Simulation summary

Compound, Space group, Functional, Remark, Result
tetragonal NiPd2Ta, "I4/mmm, #139", HSE, -, C13 176.0 GPa; C33 355.6 GPa; C44 118.5 GPa; Poisson's ratio from the Hill-averaged bulk and shear moduli 0.313; longitudinal acoustic velocity (polycrystalline average) 5.262 km s⁻¹; isotropic aggregate V_S 2.744 km s⁻¹
triclinic C12H10Cl2CdN2O4, "P-1, #2", vdW-DF3-opt2, doubtful, hole effective mass (harmonic mean over directions) 1.728 m0
orthorhombic InNi4Au, "Cmmm, #65", GGA-PBEsol, -, incompressibility 184 GPa
La3Mg5ScGa6, F222, MACE-MPA-0 (machine-learned potential), without LO-TO splitting, top zone-centre optical mode 242 cm^-1